Calculations on the (100) face of tetragonal PbPd2Lu2 [P4/mbm] (3.8 Å slab) with DFT-r2SCAN yield a mean distance to the closest neighbouring atom of 2.830 angstrom, a film thickness measured between the outermost atomic centers of 2.200 angstrom and a minimum distance between any two atoms of 2.763 angstrom.